Computed values

[rVV10] In2S3 (Cm, monoclinic), isolated sheet, N = 3 layers (remark: doubtful): hole mass (harmonic mean over directions) = 2.144 m_e
[rev-vdW-DF2] WMo3S4Se4 (P-6m2), neutral Se vacancy (next to 3 Mo), 36-atom cell, from the pure elements: formation energy = 2.72 eV
[MACE-MPA-0 (machine-learned potential)] Ni2CuAuTe8 (C2/m, monoclinic): shear modulus (Hill average) = 20.09 GPa, Young's modulus (Hill average) = 46.28 GPa, highest zone-centre vibration of the computed cell = 183.0 cm⁻¹, energy of mixing from NiAuTe4 and NiCuTe4 in the P2/m structure = 3.023 meV/atom, Poisson's ratio (Hill average) = 0.152, longitudinal speed of sound in a polycrystal = 2.517 km/s
[SCAN] matlockite-type BaFI (P4/nmm), S substituting for I, 25% S: calculated widest gap near the Fermi level = 3.152 eV, calculated gap between filled and empty levels = 0.972 eV
[r2SCAN meta-GGA] Fe2PtNi (I4/mmm), neutral Ni vacancy, 32-atom cell, from the pure elements: formation energy = 1.78 eV
[HSE06 hybrid DFT] SrTiO3(100) surface (P21/m, monoclinic), 5.4 Å slab: calculated band gap = 4.64 eV; vs experimental value: bulk SrTiO3 (perovskite): band gap = 3.2 eV (approximate value)
[HSE06 hybrid DFT] Mo10Si5P (C2), neutral Si vacancy (next to 10 Mo), 32-atom cell: density of states within about 0.4 eV of the Fermi level = 0.482 states/eV per atom
[r2SCAN meta-GGA] Ru2PtNi (R3m), (11-20) surface, 8.0 Å film: surface energy = 2.57 J/m2
[PBEsol+DMFT] ScMnAsO (P4/nmm), neutral Sc interstitial, 32-atom cell: largest lasting moment of a d shell in the paramagnet = 3.103 μB, largest instantaneous moment of a d shell = 3.361 μB
[r²SCAN+SOC] Sc2S2Se (Immm), (100) surface, 14.9 Å film (remark: doubtful: it includes the strain energy of another functional's geometry): surface energy = 1.03 J/m2
[HISS] RbAgH2Br4 (I222), (010) surface, 4.0 Å film: electron affinity = 2.10 eV
[GGA-PBEsol] Pt2PdTe6, (11-20)-cut slab, ~10 Å slab cut parallel to {10-10} of the hexagonal parent structure, with S occupying the outermost Te sites: mean distance to the nearest neighbour = 2.551 Å, height between the outermost atoms = 8.245 Å, distance from a replaced site to the nearest atom of the rest of the film = 2.422 Å
[HSE06 hybrid DFT] CoIn6 (P4/mmm, tetragonal), germanium on the indium site (site 2 of 3), on 1 of 24 sublattice sites: density of states within about 0.4 eV of the Fermi level = 0.491 states/eV per atom
[HSE06 hybrid DFT] Fe2CoPdNi2, (100)-cut slab, ~11 Å thick, indexed on the ordered crystal's axes, outermost Ni replaced by Mn: calculated band gap = 0.00 eV
[GGA-PBEsol] LaZnAl (Pnma, orthorhombic): volume = 22.2 Å³/atom
[GGA-PBEsol] SnGe3S6SeTe (R3m, rhombohedral): density = 4.782 g/cm³, mean distance to the nearest neighbour = 2.480 Å, lattice constant a = 7.125 Å, lattice constant c = 17.43 Å, mean distance from Sn to its 6 nearest neighbours = 2.560 Å, mean distance from Ge to its 6 nearest neighbours = 2.512 Å